wurtzite GaN with Ca on 16.7% of the cation sites and Zr on 16.7% of the cation sites, (0001) film at +2% biaxial strain, one quasi-random Ga32Ca8Zr8N48 cell, single domain
functional: DFT (LDA)
remark: not checked against measurements
e33: 2.16 C m⁻²
e31: -0.45 C m⁻²
e15: -0.20 C m⁻²
effective piezoelectric stress coefficient e31,f of a clamped film: -1.72 C m⁻²

polar orthorhombic (Pca21) Hf0.25Zr0.75O2 with Y on 6.25% of the cation sites and compensating vacancies on 1.56% of the O sites, stress-free, one quasi-random Zr23Hf7Y2O63 cell, single domain, axis 1 the long one and 3 along the polarization as counted from fluorite
functional: DFT (LDA)
remark: not checked against measurements
e33: -1.58 C m⁻²
e31: -0.82 C m⁻²
e32: -1.55 C m⁻²
e15: -0.09 C m⁻²
e24: 0.73 C m⁻²

HfO2 (polar orthorhombic, No. 29) doped with Mg and W on 3.12% and 3.12% of the cation sites respectively, stress-free, one quasi-random Hf30MgWO64 cell, single domain, axis 1 the long one and 3 along the polarization as counted from fluorite
functional: DFT-HSE06
remark: not checked against measurements
e33: -1.42 C m⁻²
e31: -2.43 C m⁻²
e32: -1.53 C m⁻²
e15: -0.40 C m⁻²
e24: 0.52 C m⁻²

polar orthorhombic (Pca21) HfO2 with Lu on 6.25% of the cation sites and compensating vacancies on 1.56% of the O sites, (111) film at +2% biaxial strain, one quasi-random Hf30Lu2O63 cell, single domain, axis 1 the long one and 3 along the polarization as counted from fluorite
functional: DFT-PBEsol
remark: not checked against measurements
e33: -1.21 C m⁻²
e31: -2.25 C m⁻²
e32: -1.57 C m⁻²
e15: -0.37 C m⁻²
e24: 0.68 C m⁻²